{"compound": "Ta2Ti3Zn2O13", "space_group": "P-1, No. 2", "method": "r2SCAN", "shear modulus [GPa]": 73, "Young's modulus (Y) [GPa]": 192}
{"compound": "NaCaMg4Cr4Si5O24As", "space_group": "I-4c2, No. 120", "method": "r²SCAN+U", "shear modulus [GPa]": 73, "Young's modulus (Y) [GPa]": 186}
{"compound": "In2IrLi", "space_group": "Fm-3m, No. 225", "method": "r2SCAN", "shear modulus [GPa]": 43, "Young's modulus (Y) [GPa]": 114}
{"compound": "Al6BeNb14C7", "space_group": "P63/m, No. 176", "method": "r2SCAN", "shear modulus [GPa]": 118, "Young's modulus (Y) [GPa]": 291}
{"compound": "Nb2PSe2", "space_group": "R3m, No. 160", "method": "r2SCAN", "shear modulus [GPa]": 26, "Young's modulus (Y) [GPa]": 64}
{"compound": "TaTi2C2N", "space_group": "P63/mmc, No. 194", "method": "r2SCAN", "shear modulus [GPa]": 212, "Young's modulus (Y) [GPa]": 514}
{"compound": "PtBaI", "space_group": "Pnma, No. 62", "method": "r²SCAN+rVV10", "shear modulus [GPa]": 15, "Young's modulus (Y) [GPa]": 39}
{"compound": "NaMg5Cr4Si5O24As", "space_group": "I-4c2, No. 120", "method": "r²SCAN+U", "shear modulus [GPa]": 68, "Young's modulus (Y) [GPa]": 176}
{"compound": "BaDyCuSe3", "space_group": "Cmcm", "method": "r²SCAN+rVV10", "shear modulus [GPa]": 30, "Young's modulus (Y) [GPa]": 75}
{"compound": "HfGa2Se2S2", "space_group": "P-3m1, No. 164", "method": "r2SCAN", "shear modulus [GPa]": 17, "Young's modulus (Y) [GPa]": 42}
{"compound": "Ti3GaNdPb2SrO12", "space_group": "P1, No. 1", "method": "r2SCAN", "shear modulus [GPa]": 50, "Young's modulus (Y) [GPa]": 125}
{"compound": "RbCuS2", "space_group": "Cmcm", "method": "r2SCAN", "shear modulus [GPa]": 6, "Young's modulus (Y) [GPa]": 16}